Formula; Space group; Case; Method; Remark; A_iso(¹⁷⁷Hf) [MHz]; ¹⁷⁷Hf dipolar HFC A_dip (A∥ = A_iso + 2A_dip) [MHz]
monoclinic HfO2; P21/c; interstitial H next to interstitial H, charge -1, spin 1/2, about Ci symmetry, nucleus: Hf with 2 H at 2.05 to 2.49 Å and 7 O at 2.07 to 2.28 Å, 2.05 Å from the atom with the most spin, mean of 2 alike; HSE06 hybrid DFT; "hardly checked against measurements for such a metal; this charge is never the stable one; the orbital term is left out, and may be large; the isotropic part lacks core polarization"; 65.0; 8.86